Calculated properties

Compound  Symmetry  Functional  Result  lab value
tetragonal O4SiZn2  I-42d, No. 122  HSEsol  calculated lowest direct bandgap 4.80 eV; crystal density 4.76 g/cm³  O4SiZn2 (willemite, R-3): band gap = 5.4 eV, density = 3.9 g/cm³
trigonal Ce2O6Zr  P-3m1, No. 164  HSE06  calculated lowest direct bandgap 3.42 eV  -
triclinic AlLi3O4Sr  P-1, No. 2  HSE06  calculated lowest direct bandgap 6.35 eV  -
tetragonal KNbO3  -  HSE06  calculated lowest direct bandgap 3.83 eV; calculated band gap with SOC 2.90 eV  -
orthorhombic NiO6V2  Pbcn, No. 60  HSEsol  calculated lowest direct bandgap 3.95 eV; crystal density 3.77 g/cm³; E_compound − E_competing phases 9 meV/atom  -
Ga2SbAs  I-42d  HSE06  calculated lowest direct bandgap 1.07 eV  GaAs0.5Sb0.5 (alloy, F-43m): band gap = 0.81 eV
Ba4Ir6O19  I23  HSE06  calculated lowest direct bandgap 0.70 eV  -
orthorhombic O4Tl2W  Pnma, No. 62  HSE06  calculated lowest direct bandgap 4.61 eV; calculated band gap with SOC 4.19 eV  -